Simulation summary

A neutral Ni vacancy (V_{Ni}) in Al3IrNiRh (#156) (36-atom host supercell) was studied in r²SCAN, where its density of electronic states g(E) within roughly 0.4 eV on either side of the Fermi level equals 0.414 states/eV per atom.
Within v2-sregTM, Ti substituting for Mn in MoMnFeAl (P4mm) (1 in 8) is found to have a density of electronic states g(E) within roughly 0.4 eV on either side of the Fermi level of 0.632 states/eV per atom.
Si substituting for Bi in FeBi2O6 (P42/mnm) (1 in 8) was studied in AM05, where its density of electronic states g(E) within roughly 0.4 eV on either side of the Fermi level equals 0.294 states/eV per atom, its spin polarization near the Fermi level equals 11.70 %, its total magnetic moment per cell equals 15.33 μ_B and its maximum spin magnetic moment on a single atom equals 3.744 μ_B.
A neutral Fe antisite on the Pt site (Fe_{Pt}) in FeMn2Ni7Pt2 (#65) (24-atom host supercell) was studied in AM05, where its density of electronic states g(E) within roughly 0.4 eV on either side of the Fermi level equals 0.987 states/eV per atom, its spin polarization near the Fermi level equals -10.77 %, its total magnetic moment per cell equals 31.05 μ_B and its maximum spin magnetic moment on a single atom equals 3.440 μ_B.
Within r²SCAN, a neutral Al-on-Ga antisite in Hf2GaAl3 (R-3m) (24-atom cell) is found to have a density of electronic states g(E) within roughly 0.4 eV on either side of the Fermi level of 0.325 states/eV per atom.
Within r²SCAN, Ag at the Ir position (Ag_{Ir}) in Ge2Ir2Sr (#139) (1 in every 10 substituted) is found to have a density of electronic states g(E) within roughly 0.4 eV on either side of the Fermi level of 0.363 states/eV per atom.
Within WC, a neutral Ta vacancy (V_{Ta}) (site 2 of 2) in C4Ta3Zr (#139) (32-atom host supercell) is found to have a density of electronic states g(E) within roughly 0.4 eV on either side of the Fermi level of 0.253 states/eV per atom.
Within vdW-DF-cx, Y substituting for Cr in Cr3Si (Pm-3n) (1 in 24) is found to have a density of electronic states g(E) within roughly 0.4 eV on either side of the Fermi level of 0.711 states/eV per atom.
Within HSE, Pt at the Pd position (Pt_{Pd}) (site 1 of 3) in CuNiPd4Sn2 (#47) (doped with 6.25% platinum) is found to have a density of electronic states g(E) within roughly 0.4 eV on either side of the Fermi level of 0.295 states/eV per atom.
Within r²SCAN+SOC, Al at the Pt position (Al_{Pt}) (next to 3 Pt and 3 Te) in mitrofanovite Pt3Te4 (#166) (1 in every 12 substituted) is found to have a density of electronic states g(E) within roughly 0.4 eV on either side of the Fermi level of 0.362 states/eV per atom.
Within r²SCAN, a neutral P vacancy in Zr2CuP (Amm2) (28-atom cell) is found to have a density of electronic states g(E) within roughly 0.4 eV on either side of the Fermi level of 0.702 states/eV per atom.
A neutral Rh antisite on the Ge site (Rh_{Ge}) (5-fold site) in AlGe3La2Rh4 (#115) (30-atom host supercell) was studied in GGA-PBEsol, where its density of electronic states g(E) within roughly 0.4 eV on either side of the Fermi level equals 0.613 states/eV per atom.